Calculated properties

SnSe₂ (stannic selenide) (space group No. 122)
functional: revPBE
calculated band gap: 1.40 eV
experiment: SnSe2 (trigonal, P-3m1): band gap = 0.97 eV

kyanite (Al2SiO5) (space group P-1), +2% uniaxial strain along [001]
functional: DFT-PBE
longest distance from O to its first shell of neighbours: 2.021 Å
mean transverse strain: -0.471 %

Sc2Ti2O7 (space group C2/m)
functional: revTPSS
remark: doubtful: it includes the strain energy of another functional's geometry
formation energy: -3.23 eV/atom

CsMgF3 (space group Pm-3m), +1.6% biaxial strain in the (001) plane
functional: DFT-PBEsol
static dielectric constant: 8.0

SrPbTi₂O₆ (space group No. 99)
functional: DFT-PBEsol
lowest optical phonon at the zone centre (negative if imaginary): 19.13 cm⁻¹
mean electronic relative permittivity: 6.817
long-wavelength refractive index (mean over directions): 2.611
birefringence (extraordinary less ordinary index): -0.118
experiment: Pb0.5Sr0.5TiO3 (alloy): refractive index = 2.27 (film, at 532 nm)

InSbTe3 (space group Cm), at 0.5 GPa
functional: DFT-PBE
volume: 39.7 Å³/atom

VNb₂TaC₄ (space group No. 160), uniaxial strain ε = +1.5% along [0001]
functional: DFT-PBE
lattice constant a: 3.113 Å
lattice constant c: 30.84 Å
density: 8.964 g/cm³
mean distance to the nearest neighbour: 2.197 Å
shortest distance from V to its first shell of neighbours: 2.139 Å
longest distance from V to its first shell of neighbours: 2.159 Å

InAl₂Sb₃ (space group No. 156), uniaxial strain ε = +0.5% along [11̄00]
functional: PET-OMAD-S (machine-learned potential)
lowest optical phonon at the zone centre (negative if imaginary): 36.36 cm⁻¹

defect chalcopyrite zinc selenogallate, +1.5% shear deformation between [110] and [001]
functional: DFT-PBEsol
hole mass (harmonic mean over directions): 0.267 m_e
energy relative to the unstrained cell: 0.596 meV/atom
shear stress: 0.540 GPa

Pt3NiGe2Si2 (space group Pm)
functional: DFT-PBEsol
density of states within about 0.2 eV of the Fermi level: 0.283 states/eV per atom

In₂AsSb (space group No. 115)
functional: RPBE+D3
lowest optical phonon at the zone centre (negative if imaginary): 40.91 cm⁻¹

HgZnTe₂ (space group No. 160), biaxial ε∥ = +2.4%, (0001) plane
functional: PET-MAD-S 1.6 (machine-learned potential)
volume: 32.9 Å³/atom

FeNi₂₁InSi₆ (space group No. 216)
functional: DFT-PBE
largest spin moment on one atom: 3.220 μB

Mg3SSeTe (space group P3m1)
functional: SevenNet-0 (machine-learned potential)
remark: without LO-TO splitting
highest zone-center phonon frequency: 338 cm-1

Ba₃Cu₃SiGe₂ (space group No. 155)
functional: SevenNet-0 (machine-learned potential)
shear modulus (Hill average): 16.56 GPa
Young's modulus (Hill average): 43.82 GPa
elastic constant C11: 59.66 GPa
elastic constant C12: 30.22 GPa
elastic constant C13: 29.55 GPa
elastic constant C33: 75.68 GPa

YBiV₂O₈ (space group No. 82)
functional: DFT-PBE
hole mass (harmonic mean over directions): 1.494 m_e

Ca2TiVO6 (space group P4/mmm), on the lattice of Sr2TiVO6
functional: DFT (LDA)
calculated band gap: 0.00 eV

Ni2Cu5 (space group C2/m), -1% biaxial strain in the (001) plane
functional: DFT-PBEsol
density of states within about 0.2 eV of the Fermi level: 0.589 states/eV per atom

CuAu-ordered GaAlN₂
functional: DFT-PBE
mean electron effective mass: 0.24 m_e

Fe₂ZrO₄ (space group No. 227)
functional: DFT-PBE
density of states within about 0.4 eV of the Fermi level: 0.557 states/eV per atom
spin polarisation near the Fermi level: -99.99 %
largest spin moment on one atom: 3.516 μB

LaBiAl₂O₆ (space group No. 121), biaxial ε∥ = -1.5%, (001) plane
functional: CHGNet 0.3.0 (machine-learned potential)
volume: 10.9 Å³/atom

GaAl₃O₆ (space group No. 146), +4.5% shear deformation between [112̄0] and [11̄00]
functional: DFT-PBEsol
mean distance to the nearest neighbour: 1.862 Å
shortest distance from Ga to its first shell of neighbours: 1.891 Å
longest distance from Ga to its first shell of neighbours: 2.139 Å

Sr2RuSnO6 (space group I4/m)
functional: SevenNet-l3i5 (machine-learned potential)
remark: not the ground state
volume: 13.2 Å³/atom

Hg₂Zn₃S₃Se₂ (space group No. 160)
functional: Stillinger-Weber (force field)
elastic constant C44: 22.00 GPa